First-principles data

crystal & space group & case & theory & remark & result \\
\hline
monoclinic hafnium(IV) oxide & - & F–Ca complex (Fᵢ–Ca_Hf), total spin moment of 1 μB in the -2 charge state and 0 μB in the -3 charge state, with a metastable structure in the -3 charge state & HSE06 & one charge is never the lowest (negative U); the host also self-traps holes; from an extrapolated curve; such barriers missed their lab check, and real ones can be far lower & classical capture barrier from the configuration-coordinate curves (hole capture at charge -3) 0.15 eV \\
non-crystalline GeS₂ & - & reaction Ge-S + HBr → Ge-Br + H-S of one molecule with one Ge-S bond, site selected as typical, Ge–S distance 2.21 Å, first shell of 4 S for the attacked Ge and 2 Ge for the leaving S, Ge–S–Ge = 98° & PBE0-D3(BJ) on r²SCAN+rVV10 geometries & not checked against measurements; a learned potential made the glass & energy of the molecule beside the bond before it reacts (relative to the free gas and the empty glass) 0.29 eV \\
amorphous InGaZnO₄ surface model (OH coverage = 6.9 nm⁻²) & - & band of the bend of OH bonded to Hf and In (the lower in wavenumber of 2 such; one mode per cell) at the reacting site after the step O-HfCl3* + H2O → O-HfCl2(OH)* + HCl (earlier: HfCl4 binds at O-H and loses Cl as HCl), 1.2 nm² per periodic cell & r²SCAN+rVV10 & not checked against measurements; one small patch, and a learned potential made the glass; other bonds also changed, which the equation doesn't show; the product may have lower forms; less sure, as it couples to atoms that were held & infrared intensity (per cell, field normal to the surface) 1.8 km/mol \\
amorphous In-Zn oxide (In:Zn = 1:2) & - & O atom (bonded to 4 Zn at 1.97 to 1.98 Å), defect-free, quenched sample 5 & HSE06 on r²SCAN geometries & such values missed their lab check; a learned potential made the glass & quadrupole coupling C_Q of ¹⁷O 1.57 MHz \\
wurtzite GaN & P63mc & Zn on Ga's site next to interstitial F, in its lowest form at each charge & HSE06 & not checked against measurements & relaxation volume (charge 0) 11.8 Å³; slope of the formation energy with tensile biaxial strain in the (001) plane (charge 0) -264 meV/%; slope of the formation energy with tensile strain under uniaxial stress along [100] (charge 0, minimum over orientations) -139 meV/%; slope of the formation energy with tensile strain under uniaxial stress along [100] (charge 0, maximum over orientations) -35 meV/% \\
Ge₄SeS₃ & #2 & Sn incorporated on the S sublattice (Sn_S), atomically ordered alloy, substitution at the 2i Wyckoff site, 3 neighbouring Ge atoms, average site–Ge distance 2.43 Å & DD-RSH-CAM & a charge may not be stable & emission width at 300 K (hole capture at charge -1) 0.27 eV \\
reaction SiH3N(CH3)2* → SiH2N(CH3)2* + H* on Si-terminated CoSi2(111) precovered with 2.7 Me-amd per nm² & - & 1.49 nm² cell, Me-amd: N,N'-dimethylacetamidinate & harmonic transition-state theory on RPBE//rev-vdW-DF2 & the layer has a lower arrangement that the search missed; may be too fast, as any rise to the separated fragments isn't counted & log10 of the reaction probability per collision from the gas (300 °C, if the layer doesn't block it) -20.5 \\
HfZrO4 & Pc & W on Hf's site next to interstitial H, net spin 2 μB at charge -1 and 1 μB at charge -2, in a metastable form at charge -1 & DD-r²SCAN & - & mass-weighted displacement ΔQ between the charge states (-1/-2) 4.41 amu^½ Å; largest displacement of an atom between the charge states (-1/-2) 0.50 Å \\
SiOCN (amorphous, 11 at% H, model formula Si₄₀O₄₀N₁₈C₁₀H₁₄) & - & reaction Si-O + H2S → Si-SH + H-O of one molecule with one Si-O bond, minimum from a search over such bonds & r²SCAN+rVV10 & barely checked against measurements; the glass is a bond-switching model; probably about 0.2 eV too low, to judge by coupled cluster on molecules & transition-state energy (relative to the free gas and the empty glass) 0.90 eV \\
4H-carborundum & - & Cl–C complex (Cl_C–C_Si), 4H polytype, charge +2, spin 1/2, on the hexagonal site of Si and the quasi-cubic site of C, about Cs symmetry, nucleus: Si with 4 C at 1.87 to 1.91 Å, 2.61 Å from the atom with the most spin, mean of 2 alike & HSE06 & - & net spin on the atom (in its Voronoi cell) 0.037 electrons; net s spin on the atom (in its PAW sphere) 0.006 electrons; net p spin on the atom (in its PAW sphere) 0.007 electrons; net d spin on the atom (in its PAW sphere) 0.008 electrons \\
amorphous In-Ga-Zn-O (In:Ga:Zn = 1:4:1) & - & O atom (bonded to 1 In and 2 Ga; 2.98 Å from the defect) at interstitial H (charge -1; as H on metal; nearest metals Ga at 1.6 Å, Ga at 1.8 Å, Zn at 2.8 Å, Ga at 3.1 Å and In at 3.2 Å) & r²SCAN & not checked against measurements; a learned potential made the glass; usually not the lowest form at this charge; without the cell's charged background, about 0.2 eV higher per unit of positive charge; with the core hole its sign may differ & initial-state O 1s binding-energy shift (relative to its element's mean in the defect-free film) -0.07 eV; initial-state O 1s binding-energy shift (relative to the same atom without the defect) -0.10 eV \\
gaseous TiPh(OMe)3⁺ & - & doublet, cation of: trimethoxo(phenyl)titanium & ωB97X-D3(BJ) & - & zero-point energy 5.895 eV \\
Ti-substituted Pbca HfO₂ (antipolar orthorhombic), Ti/(all cations) = 12.5% & - & epitaxially strained to the (111) plane of the polar phase at -2% biaxial strain, in its own lowest-energy orientation, single Hf₂₈Ti₄O₆₄ SQS & HSE06 on r²SCAN+rVV10 geometries & not checked against measurements & calculated band gap (counting any defect levels) 4.72 eV \\
a single Pb adatom on bare TiN(111), ending in Ti & - & - & rev-vdW-DF2 & the program warned about an electronic state & distance to the nearest Ti atom (at the easiest hop's saddle) 2.88 Å; height above the clean surface's outermost atom (at the easiest hop's saddle) 2.42 Å; Bader charge (at the easiest hop's saddle) -0.41 e; magnitude of its Hirshfeld spin moment (at the easiest hop's saddle) 0.10 μB \\
cleavage of SiH₂I₂* into SiH₂I* + I* on a Mo₃Si(110) slab terminated by Si and pre-covered by 3.0 CO per nm² & - & slab cell with a surface area of 1.35 nm² & harmonic transition-state theory on RPBE//rev-vdW-DF2 & it may split as it lands & log10 of the forward rate constant in s⁻¹ (200 °C) 10.5; log10 of the forward rate constant in s⁻¹ (300 °C) 10.9; log10 of the forward rate constant in s⁻¹ (400 °C) 11.1 \\
α-aluminum(III) oxide & #167 & vacancy–F complex (V_O–F_O), spin state with total moment 0 μB for defect charge -1 and 1 μB for defect charge -2 & HSE06 & the same atoms are lower as another defect; such values missed their lab check & relaxation energy (charge -1, from the geometry of charge -2) 1.45 eV; Huang Rhys factor (charge -1, from the geometry of charge -2) 24; effective phonon energy (charge -1, along the -1/-2 configuration coordinate) 51 meV; effective phonon energy (charge -2, along the -1/-2 configuration coordinate) 50 meV; emission width at 0 K (hole capture at charge -2) 0.72 eV \\
amorphous In-Zn oxide (In:Zn = 1:5) & - & O atom (bonded to 1 In and 3 Zn at 1.94 to 2.12 Å), defect-free, quenched sample 6 & r²SCAN & such values missed their lab check; a learned potential made the glass & quadrupole coupling C_Q of ¹⁷O 2.16 MHz; field-gradient asymmetry η 0.40 \\
amorphous ZrSiO4 & - & reaction Zr-O + NH3 → Zr-NH2 + H-O of one molecule with one Zr-O bond, at one 1.99 Å bond picked as typical, with the attacked Zr bonded to 6 O, and the leaving O to 3 Zr at angles of 107° and 119° to the bond & transition-state theory on r²SCAN+rVV10 & not checked against measurements; a learned potential made the glass; other bonds change too; the attacked bond doesn't fully break; no tunnelling or back reaction & log10 of the prefactor in s⁻¹ (including the zero-point term, 25 °C) 14.8; log10 of the prefactor in s⁻¹ (including the zero-point term, 400 °C) 13.6; log10 of the prefactor in s⁻¹ (including the zero-point term, 900 °C) 13.3 \\
amorphous In₂O₃ (a-In₂O₃) & - & In atom (bonded to 5 O at 2.10 to 2.20 Å), defect-free quenched configuration #6 & HSE06 on r²SCAN geometries & such values missed their lab check, which had only other elements; a learned potential made the glass & quadrupole coupling C_Q of ¹¹⁵In -188 MHz \\
Si-N bond scission by aqueous NH₃ in Si(NH₂)₃-NH₂ (a model cluster for Si3N4) & - & associative attack at 1 molar etchant, with 3 more water molecules included explicitly & PBE0-D3(BJ)/SMD//B3LYP-D4 & this method missed its lab check & Gibbs energy of the reactant complex relative to the separated reactants (25 °C) 11.7 kJ/mol; Gibbs energy of the first transition state relative to the separated reactants (Si-N forms, 25 °C) 53.6 kJ/mol; Gibbs energy of the first intermediate relative to the separated reactants (adduct, 25 °C) 50.3 kJ/mol; Gibbs energy of the second transition state relative to the separated reactants (H transfer, 25 °C) 56.4 kJ/mol; Gibbs energy of the second intermediate relative to the separated reactants (adduct, 25 °C) 54.2 kJ/mol; Gibbs energy of the third transition state relative to the separated reactants (H transfer, 25 °C) 57.6 kJ/mol \\
gas-phase reaction of RhCl₃ with (CH₃)₃CNH₂ to form Rh((CH₃)₃CNH)Cl₂ by proton transfer and HCl elimination & - & - & transition-state theory with Eckart tunneling on PW6B95-D3(BJ)//ωB97X-D3(BJ) & the same calculation in ωB97M-V missed its lab check on rates; a ground state's spin is unsure; needs a change of spin, so may be far slower; overstated, as the saddle lies below the reactants; the pair may be trapped as a complex & log10 of the rate constant in cm³ molecule⁻¹ s⁻¹ (100 °C, singlet path, high-pressure limit) -11.8; log10 of the rate constant in cm³ molecule⁻¹ s⁻¹ (200 °C, singlet path, high-pressure limit) -12.5; log10 of the rate constant in cm³ molecule⁻¹ s⁻¹ (300 °C, singlet path, high-pressure limit) -13.0; log10 of the rate constant in cm³ molecule⁻¹ s⁻¹ (400 °C, singlet path, high-pressure limit) -13.2 \\
gas-phase protolysis Ir(acac)3 + HI → Ir(acac)2I + Hacac & - & Hacac: acetylacetone (enol), acac: acetylacetonate & PW6B95-D3(BJ)//ωB97X-D3(BJ) & the same calculation in ωB97M-V missed its lab check on transition metals' reaction enthalpies & reaction enthalpy at 298 K 42.2 kJ/mol \\
alpha-cristobalite SiO₂ (101) surface carrying 4.9 × 10¹⁴ single silanols/cm² & - & band of the Si-Cl stretch of Cl bonded to Si (one mode per cell) at the reacting site after the step O-H* + SiMe3Cl → O-SiMe2Cl* + CH4, 1.6 nm² per periodic cell & r²SCAN+rVV10 & the product may have lower forms; less sure, as it couples to atoms that were held & share of the named motion in the band 79 % \\
hexagonal boron nitride & - & vacancy–Si complex (V_B–Si_B), 0 charge state, lattice parameters fixed at experimental values & r²SCAN & such values missed their lab check & initial-state N 1s binding-energy shift from the perfect crystal (one atom 3.9 Å from the defect's centre) 0.01 eV \\
SiH(CH3)3 adsorbed on Mo(110) precovered with 8.0 Cl per nm² & - & 1.12 nm² cell & RPBE//rev-vdW-DF2 & the same calculation in rev-vdW-DF2 missed its lab check on clean surfaces & adsorption energy (negative if bound) 0.26 eV \\
polar orthorhombic (Pca21) Hf₀.₂₅Zr₀.₇₅O₂ with La on 6.25% of the cation sites and compensating vacancies on 1.56% of the O sites & - & σ = 0, Zr₂₃Hf₇La₂O₆₃ SQS (one configuration), homogeneous P reversal through Pbcm, O anions traversing the metal planes & r²SCAN+rVV10 & not checked against measurements & switching barrier 128.8 meV per formula unit; energy of the reversed state relative to the start, with the dopants left in place 5.5 meV per formula unit; spontaneous polarization (half the charge switched along c) 65.0 μC/cm² \\
surface reaction CH₃C(O)O_ads → CH₂C(O)O_ads + H_ads on single-crystal Ir(100) & - & - & harmonic transition-state theory on rev-vdW-DF2 & this method missed its lab check on barriers & log10 of the forward rate constant in s⁻¹ (200 °C) 3.3; log10 of the forward rate constant in s⁻¹ (300 °C) 4.8; log10 of the forward rate constant in s⁻¹ (400 °C) 5.8; log10 of the backward rate constant in s⁻¹ (300 °C, per site at unit coverages) 4.4 \\
antipolar orthorhombic (Pbca) HfO2 with La on 6.25% of the cation sites and compensating vacancies on 1.56% of the O sites & - & clamped to the polar phase's (001) plane at 0% biaxial strain, in its own lowest orientation, one quasi-random Hf30La2O63 cell & LDA & not checked against measurements & shortest edge of the pseudocubic cell 5.003 Å; middle edge of the pseudocubic cell 5.033 Å; longest edge of the pseudocubic cell 5.211 Å \\
GaP (gallium monophosphide) & - & Te–N complex (Te_P–N_P), charge +1, atom: Ga with 1 N at 2.01 Å, 2 P at 2.38 Å and 1 Te at 2.67 Å, 2.0 Å from the defect & HSE06 ΔSCF on r²SCAN geometries & such values missed their lab check, which had only other elements; one k-point can split like atoms by about 0.3 eV & core-level Ga 2p binding-energy shift (relative to the perfect crystal) 0.80 eV \\
interface-adjacent O vacancy for o-HfO₂(100) on a-SiO₂ & - & interface 2, 3.0 Å deep in orthorhombic HfO₂, Hf coordination 4 & TASK & one site in one model; a metastable level in HSE06; the same calculation in HSE06 missed its lab check & transition level above valence band of orthorhombic HfO2 (+1/0) 3.67 eV; transition level above valence band of orthorhombic HfO2 (0/-1) 5.05 eV; transition level above valence band of orthorhombic HfO2 (-1/-2) 4.73 eV \\
bare Ru(0001) & - & band of the C-O stretch of O bonded to C and Ru (one mode per cell) at the reacting site after the step CoCp(CO)2 → Co(C5H5)(CO)* + CO*, 1.0 nm² cell & r²SCAN+rVV10 & not checked against measurements; the product may have lower forms & infrared intensity (per cell, field normal to the surface) 14 km/mol \\
monoclinic zirconium(IV) oxide & #14 & Nb–Ge complex (Nb_Zr–Ge_Zr), charge -2, spin 1/2, about C1 symmetry, nucleus: Nb with 7 O at 2.00 to 2.28 Å, part of the defect and with the most spin & PBEsol on HSE06 geometries & - & net spin on the atom (in its Voronoi cell) 0.637 electrons \\